DFT results

Task: estimate the r2SCAN-D4//ωB97X-D3(BJ) result for gaseous Li(dmae) (name: (2-dimethylaminoethoxo)lithium) (remark: not checked against measurements).
Answer: IE_v 7.48 eV and IP_ad 7.13 eV

Task: estimate the ωB97M-V//ωB97X-D3(BJ) result for gaseous Mo(MeCp)2 (name: bis(methylcyclopentadienyl)molybdenum).
Answer: IE_v 5.81 eV and IP_ad 5.71 eV

Q: What does B2GP-PLYP-D3(BJ)//ωB97X-D3(BJ) give for gaseous SnF4(OH2) (name: aquatetrafluorotin) (remark: not checked against measurements)?
A: The IE_v is 14.16 eV, the vertical electron affinity EA_v is 0.81 eV, the adiabatic electron affinity for forming the anion as weakly bound fragments is 2.25 eV and the vertical detachment energy of the anion (weakly bound fragments) is 4.53 eV.

Q: What does r2SCAN-D4//ωB97X-D3(BJ) give for gaseous SiH3(OtBu) (name: (tert-butoxy)silane) (remark: not checked against measurements)?
A: The IE_v is 9.62 eV and the IP_ad is 9.18 eV.

Q: What does B2GP-PLYP-D3(BJ)//ωB97X-D3(BJ) give for gaseous MoF5(NHMe) (name: pentafluoro(methylamido)molybdenum) (remark: not checked against measurements)?
A: The IE_v is 10.96 eV, the vertical electron affinity EA_v is 2.56 eV, the adiabatic electron affinity is 3.28 eV and the vertical detachment energy of the anion is 3.59 eV.

Q: What does r2SCAN-D4//ωB97X-D3(BJ) give for gaseous ScH2(NH2) (name: amidodihydridoscandium) (remark: not checked against measurements)?
A: The IE_v is 9.09 eV, the adiabatic IE with rearrangement upon ionization is 6.91 eV, the vertical electron affinity EA_v is 0.42 eV, the adiabatic electron affinity is 0.65 eV and the vertical detachment energy of the anion is 0.77 eV.

Task: estimate the ωB97M-V//ωB97X-D3(BJ) result for gaseous SiH2(OMe)2 (name: dimethoxysilane) (remark: not checked against measurements).
Answer: IE_v 10.64 eV and IP_ad 9.90 eV

Task: estimate the PBE0-D3(BJ)//ωB97X-D3(BJ) result for gaseous B(SH)3 (name: tris(sulfanyl)borane) (remark: not checked against measurements).
Answer: IE_v 9.59 eV and IP_ad 9.44 eV

Q: What does CCSD(T)//ωB97X-D3(BJ) give for gaseous CHBr2 (name: dibromomethyl radical) (remark: not checked against measurements)?
A: The IE_v is 8.27 eV, the vertical electron affinity EA_v is 0.63 eV, the adiabatic electron affinity is 1.73 eV and the vertical detachment energy of the anion is 2.71 eV.

Q: What does CCSD(T)//ωB97X-D3(BJ) give for gaseous Ge(OMe) (name: methoxogermanium) (remark: not checked against measurements)?
A: The IE_v is 6.89 eV, the IP_ad is 6.46 eV, the vertical electron affinity EA_v is 0.51 eV, the adiabatic electron affinity is 0.69 eV and the vertical detachment energy of the anion is 0.83 eV.

Task: estimate the ωB97M-V//ωB97X-D3(BJ) result for gaseous InCl3(OMe2) (name: trichloro(dimethyl ether)indium) (remark: not checked against measurements).
Answer: IE_v 11.17 eV, IP_ad 10.12 eV, vertical electron affinity EA_v 0.12 eV, adiabatic electron affinity 1.53 eV and vertical detachment energy of the anion 2.71 eV

Q: What does PBE0-D3(BJ)//ωB97X-D3(BJ) give for gaseous Ir(OH)2 (name: dihydroxoiridium) (remark: not checked against measurements; a ground state's spin is unsure)?
A: The IE_v is 9.01 eV, the IP_ad is 8.61 eV, the vertical electron affinity EA_v is 1.52 eV and the adiabatic electron affinity is 1.84 eV.

Task: estimate the r2SCAN-D4//ωB97X-D3(BJ) result for gaseous TaCl5 (name: tantalum pentachloride) (remark: not checked against measurements).
Answer: IE_v 10.59 eV, IP_ad 10.08 eV, vertical electron affinity EA_v 2.10 eV, adiabatic electron affinity 2.35 eV and vertical detachment energy of the anion 2.58 eV

Q: What does CCSD(T)//ωB97X-D3(BJ) give for gaseous CaH2 (name: calcium dihydride) (remark: not checked against measurements)?
A: The IE_v is 8.19 eV, the adiabatic IE with rearrangement upon ionization is 5.89 eV, the vertical electron affinity EA_v is 0.12 eV, the adiabatic electron affinity is 0.58 eV and the vertical detachment energy of the anion is 0.76 eV.

Q: What does r2SCAN-D4//ωB97X-D3(BJ) give for gaseous Si(SiH3)F (name: fluoro(silyl)silicon) (remark: this method's mean absolute error is over its lab check's limit)?
A: The IE_v is 8.42 eV.

Q: What does PBE0-D3(BJ)//ωB97X-D3(BJ) give for gaseous WCp(CO) (name: carbonyl(cyclopentadienyl)tungsten) (remark: not checked against measurements; a ground state's spin is unsure)?
A: The IE_v is 7.09 eV, the IP_ad is 6.52 eV and the vertical electron affinity EA_v is 0.65 eV.